Crystal & System & Method & Remark & Result \\
\hline
a-InGaZnO (In:Ga:Zn = 1:1:2) & O atom (bonded to 2 In, 1 Ga and 1 Zn; to 2 In and 1 Ga without the defect; 3.43 Å from the defect) at an O vacancy (charge +2; the missing O was bonded to 3 In and 1 Zn; nearest metals In at 2.1 Å, In at 2.2 Å, Zn at 2.4 Å, In at 2.8 Å and Zn at 3.5 Å) & LAK on r2SCAN geometries & such values missed their lab check; a learned potential made the glass; includes a lasting rearrangement of the glass & ¹⁷O NMR quadrupolar coupling parameter C_Q 3.42 MHz \\
Ga-Zn-O in the amorphous phase (Ga:Zn at. ratio 2:1) & O atom (bonded to 2 Ga and 2 Zn; to 2 Ga and 1 Zn without the defect; 2.49 Å from the defect) at an O vacancy (charge 0; the missing O was bonded to 2 Ga and 2 Zn; nearest metals Ga at 1.4 Å, Ga at 1.6 Å, Zn at 2.1 Å, Zn at 2.6 Å and Ga at 3.4 Å) & HSE06 on r2SCAN geometries & such values missed their lab check; a learned potential made the glass; the sign means little, as η is near 1 & ¹⁷O NMR quadrupolar coupling parameter C_Q 4.24 MHz \\
a-InGaZnO (In:Ga:Zn = 2:1:1) & O atom (bonded to 1 In, 2 Ga and 1 Zn; 3.44 Å from the defect) at an O vacancy (charge +2; the missing O was bonded to 2 Ga and 1 Zn; nearest metals Zn at 2.0 Å, Ga at 2.2 Å, Ga at 2.3 Å, Ga at 2.5 Å and Ga at 3.3 Å) & LAK on r2SCAN geometries & such values missed their lab check; a learned potential made the glass & ¹⁷O NMR quadrupolar coupling parameter C_Q 1.65 MHz \\
a-InGaZnO (In:Ga:Zn = 4:2:3) & O atom (bonded to 1 In, 1 Ga and 1 Zn; to 2 In and 1 Ga without the defect; 3.79 Å from the defect) at an O vacancy (charge +2; the missing O was bonded to 2 In, 1 Ga and 1 Zn; nearest metals In at 2.0 Å, Zn at 2.3 Å, Ga at 2.3 Å, In at 2.7 Å and In at 3.4 Å) & LAK on r2SCAN geometries & such values missed their lab check; a learned potential made the glass; the structure isn't a minimum in HSE06 & ¹⁷O NMR quadrupolar coupling parameter C_Q -3.10 MHz \\
InGaZnO$_{4}$ in the amorphous phase & O atom (bonded to 1 In, 1 Ga and 1 Zn; 2.48 Å from the defect) at interstitial H (charge +1; as a hydroxyl; nearest metals Zn at 2.2 Å, Zn at 2.4 Å, Zn at 2.7 Å, In at 2.7 Å and In at 2.9 Å) & HSE06 on r2SCAN geometries & such values missed their lab check; a learned potential made the glass & ¹⁷O NMR quadrupolar coupling parameter C_Q 4.95 MHz \\
amorphous In-Ga oxide (In:Ga = 3:1) & O atom (bonded to 4 In at 2.12 to 2.34 Å), defect-free, quenched sample 1 & LAK on r2SCAN geometries & such values missed their lab check; a learned potential made the glass & ¹⁷O NMR quadrupolar coupling parameter C_Q 1.98 MHz \\
In$_{2}$O$_{3}$ in the amorphous phase & O atom (bonded to 3 In at 2.11 to 2.18 Å), pristine, quenched model 1 & r2SCAN meta-GGA & such values missed their lab check; a learned potential made the glass & ¹⁷O NMR quadrupolar coupling parameter C_Q 4.50 MHz; EFG asymmetry parameter η 0.61 \\
a-InGaZnO (In:Ga:Zn = 3:2:1) & O atom (of a hydroxyl; neighbours Ga at 2.02 Å (which has 5 O), Zn at 2.19 Å (5 O), In at 2.34 Å (4 O); H at 0.973 Å; 0.97 Å from the defect) at interstitial H (charge -1; as a hydroxyl; nearest metals Zn at 2.6 Å, Ga at 2.6 Å, In at 2.8 Å, Ga at 2.9 Å and Zn at 3.3 Å) & LAK on r2SCAN geometries & such values missed their lab check; a learned potential made the glass; metals trap two of the electrons, and in HSE06 such forms are almost never as stable as charge +1; includes a lasting rearrangement of the glass & ¹⁷O NMR quadrupolar coupling parameter C_Q -6.48 MHz; EFG asymmetry parameter η 0.14 \\
a-InGaZnO (In:Ga:Zn = 2:3:1) & O atom (bonded to 1 In and 2 Ga; 2.95 Å from the defect) at an O vacancy holding one H (charge -1; as H on metal; the missing O was bonded to 1 In, 2 Ga and 1 Zn; nearest metals Zn at 1.5 Å, Ga at 1.8 Å, Ga at 2.1 Å, Zn at 2.6 Å and In at 3.6 Å) & r2SCAN meta-GGA & such values missed their lab check; a learned potential made the glass; metals trap two of the electrons, and in HSE06 such forms are almost never as stable as charge +1 & ¹⁷O NMR quadrupolar coupling parameter C_Q 3.10 MHz; EFG asymmetry parameter η 0.61 \\
amorphous In-Zn oxide (In:Zn = 1:3) & O atom (bonded to 2 In and 2 Zn; 2.94 Å from the defect) at an O vacancy holding one H (charge -1; as H on metal; the missing O was bonded to 1 In and 3 Zn; nearest metals Zn at 1.9 Å, Zn at 2.0 Å, Zn at 2.1 Å, In at 2.1 Å and Zn at 3.0 Å) & HSE06 on r2SCAN geometries & such values missed their lab check; a learned potential made the glass; it may ionize in a larger cell; metals trap two of the electrons, and in HSE06 such forms are almost never as stable as charge +1 & ¹⁷O NMR quadrupolar coupling parameter C_Q -3.73 MHz \\
a-InGaZnO (In:Ga:Zn = 10:1:1) & O atom (bonded to 4 In; to 3 In without the defect; 2.77 Å from the defect) at interstitial H (charge -1; as a hydroxyl; nearest metals In at 2.4 Å, In at 2.5 Å, In at 2.5 Å, In at 2.6 Å and In at 3.1 Å) & r2SCAN meta-GGA & such values missed their lab check; a learned potential made the glass; it may ionize in a larger cell; metals trap two of the electrons, and in HSE06 such forms are almost never as stable as charge +1; includes a lasting rearrangement of the glass & ¹⁷O NMR quadrupolar coupling parameter C_Q 2.30 MHz; EFG asymmetry parameter η 0.76 \\
a-InGaZnO (In:Ga:Zn = 2:1:2) & O atom (bonded to 1 In, 1 Ga and 2 Zn; 3.93 Å from the defect) at an O vacancy holding one H (charge -1; as H on metal; the missing O was bonded to 3 In and 1 Ga; nearest metals Ga at 1.6 Å, In at 2.2 Å, In at 2.4 Å, In at 2.5 Å and Ga at 3.4 Å) & LAK on r2SCAN geometries & such values missed their lab check; a learned potential made the glass; it may ionize in a larger cell; metals trap two of the electrons, and in HSE06 such forms are almost never as stable as charge +1; includes a lasting rearrangement of the glass & ¹⁷O NMR quadrupolar coupling parameter C_Q 2.32 MHz \\
a-InGaZnO (In:Ga:Zn = 1:3:6) & O atom (bonded to 1 In, 1 Ga and 2 Zn; 3.65 Å from the defect) at interstitial H (charge +1; as a hydroxyl; nearest metals Zn at 2.5 Å, Zn at 2.5 Å, Zn at 2.5 Å, In at 2.6 Å and Zn at 3.1 Å) & HSE06 on r2SCAN geometries & such values missed their lab check; a learned potential made the glass; the sign means little, as η is near 1 & ¹⁷O NMR quadrupolar coupling parameter C_Q -2.03 MHz \\
Ga-Zn-O in the amorphous phase (Ga:Zn at. ratio 1:2) & O atom (bonded to 1 Ga and 3 Zn; 2.63 Å from the defect) at an O vacancy holding two H (charge +2; as one H on metal and a hydroxyl; the missing O was bonded to 1 Ga and 3 Zn; nearest metals Ga at 1.9 Å, Zn at 1.9 Å, Zn at 2.1 Å, Zn at 2.8 Å and Zn at 3.3 Å) & HSE06 on r2SCAN geometries & such values missed their lab check; a learned potential made the glass & ¹⁷O NMR quadrupolar coupling parameter C_Q -2.36 MHz \\
In-Zn-O in the amorphous phase (In:Zn at. ratio 1:5) & O atom (bonded to 4 Zn at 1.89 to 2.28 Å), pristine, quenched model 2 & LAK on r2SCAN geometries & such values missed their lab check; a learned potential made the glass & ¹⁷O NMR quadrupolar coupling parameter C_Q -2.60 MHz \\
In-Zn-O in the amorphous phase (In:Zn at. ratio 1:1) & O atom (bonded to 3 In and 1 Zn at 1.96 to 2.32 Å), pristine, quenched model 3 & r2SCAN with semicore states & such values missed their lab check; a learned potential made the glass & ¹⁷O NMR quadrupolar coupling parameter C_Q 3.05 MHz \\
a-InGaZnO (In:Ga:Zn = 3:1:1) & O atom (bonded to 2 In and 2 Ga; 3.02 Å from the defect) at an O vacancy holding one H (charge -1; as H on metal; the missing O was bonded to 2 In and 2 Zn; nearest metals Ga at 1.6 Å, In at 1.6 Å, Zn at 2.1 Å, Ga at 3.2 Å and Zn at 3.4 Å) & HSE06 on r2SCAN geometries & such values missed their lab check; a learned potential made the glass; it may ionize in a larger cell; metals trap two of the electrons, and in HSE06 such forms are almost never as stable as charge +1 & ¹⁷O NMR quadrupolar coupling parameter C_Q 3.61 MHz \\
amorphous In-Ga-Zn oxide (In:Ga:Zn = 1:1:4) & O atom (bonded to 1 In and 3 Zn; 3.12 Å from the defect) at interstitial H (charge -1; as a hydroxyl; nearest metals Zn at 2.2 Å, Zn at 2.7 Å, In at 2.7 Å, Zn at 2.7 Å and Zn at 2.8 Å) & r2SCAN meta-GGA & such values missed their lab check; a learned potential made the glass; it may ionize in a larger cell; metals trap two of the electrons, and in HSE06 such forms are almost never as stable as charge +1 & ¹⁷O NMR quadrupolar coupling parameter C_Q 3.34 MHz; EFG asymmetry parameter η 0.59 \\
Ga$_{2}$O$_{3}$ in the amorphous phase & O atom (bonded to 3 Ga; 2.60 Å from the defect) at an O vacancy (charge +2; the missing O was bonded to 3 Ga; nearest metals Ga at 2.0 Å, Ga at 2.1 Å, Ga at 2.7 Å, Ga at 3.0 Å and Ga at 3.0 Å) & HSE06 on r2SCAN geometries & such values missed their lab check; a learned potential made the glass & ¹⁷O NMR quadrupolar coupling parameter C_Q 4.45 MHz \\
a-InGaZnO (In:Ga:Zn = 1:2:1) & O atom (bonded to 3 Ga; 3.52 Å from the defect) at an O vacancy (charge 0; the missing O was bonded to 1 In, 2 Ga and 1 Zn; nearest metals Ga at 1.6 Å, In at 1.7 Å, Ga at 2.1 Å, Zn at 2.5 Å and Zn at 3.6 Å) & r2SCAN meta-GGA & such values missed their lab check; a learned potential made the glass & ¹⁷O NMR quadrupolar coupling parameter C_Q 5.59 MHz; EFG asymmetry parameter η 0.48 \\
a-InGaZnO (In:Ga:Zn = 1:4:1) & O atom (bonded to 1 In, 1 Ga and 1 Zn; to 1 In, 1 Ga and 2 Zn without the defect; 3.25 Å from the defect) at interstitial H (charge -1; as a hydroxyl; nearest metals Ga at 2.4 Å, Zn at 2.6 Å, In at 2.8 Å, In at 2.9 Å and Ga at 3.2 Å) & LAK on r2SCAN geometries & such values missed their lab check; a learned potential made the glass; metals trap two of the electrons, and in HSE06 such forms are almost never as stable as charge +1 & ¹⁷O NMR quadrupolar coupling parameter C_Q 4.66 MHz \\
a-InGaZnO (In:Ga:Zn = 5:1:6) & O atom (bonded to 1 In and 3 Zn at 1.96 to 2.10 Å), pristine, quenched model 1 & r2SCAN with semicore states & such values missed their lab check; a learned potential made the glass & ¹⁷O NMR quadrupolar coupling parameter C_Q 4.13 MHz \\
a-InGaZnO (In:Ga:Zn = 5:1:3) & O atom (bonded to 3 In and 1 Zn; 3.91 Å from the defect) at interstitial H (charge -1; as H on metal; nearest metals In at 1.8 Å, Ga at 2.0 Å, Ga at 2.6 Å, Zn at 2.8 Å and In at 3.4 Å) & LAK on r2SCAN geometries & such values missed their lab check; a learned potential made the glass; usually not the lowest form at this charge & ¹⁷O NMR quadrupolar coupling parameter C_Q 2.69 MHz \\
amorphous In-Ga-Zn oxide (In:Ga:Zn = 1:3:2) & O atom (bonded to 2 Ga and 1 Zn; 3.54 Å from the defect) at interstitial H (charge -1; as a hydroxyl; nearest metals Ga at 2.4 Å, Zn at 2.6 Å, In at 3.0 Å, Ga at 3.1 Å and Zn at 3.3 Å) & LAK on r2SCAN geometries & such values missed their lab check; a learned potential made the glass; metals trap two of the electrons, and in HSE06 such forms are almost never as stable as charge +1; includes a lasting rearrangement of the glass & ¹⁷O NMR quadrupolar coupling parameter C_Q -3.58 MHz \\